{"formula": "Mo(110), with half a layer of O in threefold hollows (2×1)", "case": "reaction ZnEt2 → ZnEt* + Et* (dissociative adsorption), 1.12 nm² cell", "xc": "rev-vdW-DF2//r2SCAN+rVV10", "remark": "not checked against measurements", "E_ads before reaction (negative = bound) [eV]": -0.97, "reaction energy relative to the separated reactants [eV]": -1.62}
{"formula": "H-terminated Si(001)-(2×1)", "case": "reaction AsH3(g) + H* → AsH2* + H2(g) (exchange with a surface group; the two bonds swap partners) at a surface Si atom, cell cross-section 2.36 nm² parallel to the surface", "xc": "RPBE//r2SCAN+rVV10", "remark": "not checked against measurements", "E_ads before reaction (negative = bound) [eV]": 0.20, "E(separated products) − E(separated reactants) [eV]": -0.17, "ΔE_rxn from the separated reactants to the adsorbed products, prior to desorption [eV]": -0.14, "energy required to desorb the gaseous product [eV]": -0.04}
{"formula": "amorphous Si3N4 with 4.3 NH2 and 4.3 NH per nm²", "case": "etch step (*N)3SiF + H2O(g) → (*N)2SiF(OH) + *NH (H2O breaking the Si-N back bond), at the Si that starts bonded to F at 1.61, N at 1.74, N at 1.74 and N at 1.75 Å, whose 1.74 Å bond breaks, 1.16 nm² cell", "xc": "HSE06-D3(BJ)//r2SCAN+rVV10", "remark": "not checked against measurements; one patch of a glass that a learned potential made; one site of one small amorphous model; the surface is metastable, as it has a lower form", "adsorption energy E_ads before reaction (negative = exothermic) [eV]": -0.58}
{"formula": "(01-12) InF3 surface", "case": "ligand transfer F* + Hhfac → hfac* + HF, which hands hfac to a top In atom (originally bonded to 6 F), simulation cell with a 1.17 nm² cross-section parallel to the surface", "xc": "ωB97M-V//r2SCAN+rVV10", "remark": "not checked against measurements", "E_ads before reaction (negative = bound) [eV]": -0.84, "ΔE_rxn (separated reactants → adsorbed products, before desorption) [eV]": -0.70, "reaction energy ΔE = E(separated products) − E(separated reactants), lowest-energy surface structure found [eV]": -0.43}
{"formula": "stepped 4H-SiC(0001) surface with bilayer steps, H-terminated except at the reaction site", "case": "reaction B(CH3)3(g) → B(CH3)2* + CH3* (dissociative adsorption; B(CH3)2 goes to the C atom and CH3 to the Si atom) at an atom of a step's edge and a top atom bonded to it (bare C and bare Si), cell cross-section 2.62 nm² parallel to the surface", "xc": "RPBE//r2SCAN+rVV10", "remark": "not checked against measurements", "E_ads before reaction (negative = bound) [eV]": 0.28, "reaction energy relative to the separated reactants [eV]": -1.14}
{"formula": "α-cristobalite SiO2(101) with 4.9 single silanols per nm²", "case": "etch step (*O)2HfF2 + HF(g) → (*O)HfF3 + *OH (HF breaking the Hf-O back bond; once the site has reacted with 1 HF; Hf in place of the reacting Si atom; the site also has a dative bond to *OH), 1.63 nm² cell", "xc": "r2SCAN+rVV10", "remark": "not checked against measurements", "adsorption energy E_ads before reaction (negative = exothermic) [eV]": -0.78, "reaction energy from separated reactants to product [eV]": -0.65}
{"formula": "clean Si(001)-2×1, with one As atom in the nearest like top site that isn't bonded to the site", "case": "reaction AsH3(g) → AsH2* + H* (dissociative adsorption) at the two atoms of one dimer (bare Si and bare Si), 2.36 nm² cell", "xc": "RPBE//r2SCAN+rVV10", "remark": "not checked against measurements; the adsorbed state is at another site", "E_ads before reaction (negative = bound) [eV]": -0.45}
{"formula": "clean Si(001)-(2×1) surface with a nearby Ga atom in the nearest equivalent top site without a bond to the reaction site", "case": "reaction AsH3(g) → AsH2* + H* (dissociative adsorption) at the two atoms of one dimer (bare Si and bare Si), cell cross-section 2.36 nm² parallel to the surface", "xc": "RPBE//r2SCAN+rVV10", "remark": "not checked against measurements", "E_ads before reaction (negative = bound) [eV]": -0.33, "reaction energy relative to the separated reactants [eV]": -1.89}
{"formula": "clean (100) surface of TiC", "case": "etch step HF(g) → F (on 1 Ti) + H (on 1 C) (HF breaking its H-F bond), simulation cell with a 1.21 nm² cross-section parallel to the surface", "xc": "rev-vdW-DF2//r2SCAN+rVV10", "remark": "not checked against measurements", "E_ads before reaction (negative = bound) [eV]": -0.46, "reaction energy from the separated reactants to the product [eV]": -1.10}
{"formula": "otherwise H-covered Si(110)", "case": "reaction SiH2Cl2(g) → SiHCl2* + H* (dissociative adsorption; SiHCl2 goes to the Ge atom and H to the Si atom) at two bonded surface atoms (bare Si and bare Ge), 1.25 nm² cell", "xc": "rev-vdW-DF2//r2SCAN+rVV10", "remark": "not checked against measurements", "E_ads before reaction (negative = bound) [eV]": -0.38, "reaction energy relative to the separated reactants [eV]": -1.89}
{"formula": "GaN(10-10), with one NH2 on each top Ga and one H on each top N", "case": "reaction N-H* + HfCl4 → N-HfCl3* + HCl (first ligand exchange), 0.99 nm² cell", "xc": "r2SCAN+rVV10", "remark": "not checked against measurements", "E_ads before reaction (negative = bound) [eV]": -2.46, "E(separated products) − E(separated reactants) [eV]": -0.27, "overall reaction energy at the best site found, separated reactants to separated products [eV]": -0.68, "ΔE_rxn from the separated reactants to the adsorbed products, prior to desorption [eV]": -1.99, "energy required to desorb the gaseous product [eV]": 1.72}
{"formula": "clean rhodium (111) surface", "case": "reaction SiH2Cl2 → SiH2Cl* + Cl* (dissociative adsorption), cell cross-section 0.99 nm² parallel to the surface", "xc": "r2SCAN+rVV10", "remark": "not checked against measurements; r2SCAN+rVV10's magnetism here may be an artefact", "E_ads before reaction (negative = bound) [eV]": -0.67}